Calculated properties

## tetragonal double perovskite GaSr2SbO6
DFT-r2SCAN results
total (electronic + ionic) dielectric constant: 17.5
experiment: GaSr2SbO6 (tetragonal): static permittivity = 12.7 (at 1 MHz)

## ordered ZnTe0.2Se0.8 (space group #160)
DFT-r2SCAN results
highest phonon frequency ω_max: 244 cm⁻¹
highest Γ-point LO phonon wavenumber: 244 cm⁻¹
average phonon frequency: 147 cm⁻¹
T_D derived from the average phonon frequency: 282 K
maximum phonon gap: 0 cm⁻¹
zero-point energy: 27.3 meV/atom

## Sn4Ir4Sr3 (space group #217)
DFT-r2SCAN results
mean on-site interatomic force constant (IFC) for Sr: 61 N/m
mean on-site interatomic force constant (IFC) for Ir: 184 N/m
mean on-site interatomic force constant (IFC) for Sn: 166 N/m

## IrZnSrO5 (space group #15)
DFT-r2SCAN results
remark: has imaginary modes
minimum phonon frequency (negative if imaginary): -29 cm⁻¹
highest phonon frequency ω_max: 798 cm⁻¹

## MgUB2O7 (space group Pbcm)
DFT-r2SCAN results
√⟨u²⟩ per Cartesian component for Mg at 0 K: 0.050 Å
√⟨u²⟩ per Cartesian component for U at 0 K: 0.028 Å
√⟨u²⟩ per Cartesian component for B at 0 K: 0.055 Å
√⟨u²⟩ per Cartesian component for O at 0 K: 0.063 Å

## EuHBr (space group #129)
DFT-r2SCAN results
mean on-site interatomic force constant (IFC) for Eu: 80 N/m
mean on-site interatomic force constant (IFC) for H: 44 N/m
mean on-site interatomic force constant (IFC) for Br: 53 N/m

## Mg2Si (space group Fm-3m)
r2SCAN + SOC results
remark: The undoped crystal's own electrons and holes change the coefficient by 10 μV/K or more up to 10¹⁹ per cm³ at 600 K and up to 10¹⁹ at 900 K, and the second set's often at heavier doping and lower temperature too. Those values, of which some even have their sign reversed, hang on the gap, and on giving electrons and holes the same relaxation time. r2SCAN usually makes a gap too narrow. HSE06 gives these bands a gap of 0.55 eV
intrinsic electrical conductivity divided by the relaxation time at 300 K: 0.00092 ×10¹⁸ per Ω m s
intrinsic electrical conductivity divided by the relaxation time at 600 K: 0.18 ×10¹⁸ per Ω m s
intrinsic electrical conductivity divided by the relaxation time at 900 K: 1.4 ×10¹⁸ per Ω m s

## Ba3LaInS6 (space group R-3c)
r2SCAN+rVV10 results
atomic volume: 27.4 Å3/atom

## W2CrTe2Se4 (space group #7), 300 K
r2SCAN+rVV10 results
wavenumber below which vibrational modes carry 50% of the heat current: 63 cm⁻¹
wavenumber below which vibrational modes carry 90% of the heat current: 103 cm⁻¹

## GeRuS (space group #31)
DFT-r2SCAN results
vib. free energy (50 K): 45 meV/atom
vib. free energy (100 K): 43 meV/atom
vib. free energy (200 K): 32 meV/atom
vib. free energy (298 K): 11 meV/atom
vib. free energy (600 K): -94 meV/atom
vib. free energy (1000 K): -291 meV/atom

## ScLu3O6 (space group #148)
DFT-r2SCAN results
√⟨u²⟩ per Cartesian component for Lu at 298 K: 0.060 Å
√⟨u²⟩ per Cartesian component for Sc at 298 K: 0.063 Å
√⟨u²⟩ per Cartesian component for O at 298 K: 0.073 Å

## Rb2S5 (space group #19)
r2SCAN+rVV10 results
vib. free energy (50 K): 31 meV/atom
vib. free energy (100 K): 25 meV/atom
vib. free energy (200 K): 1 meV/atom
vib. free energy (298 K): -33 meV/atom
vib. free energy (600 K): -182 meV/atom
vib. free energy (1000 K): -437 meV/atom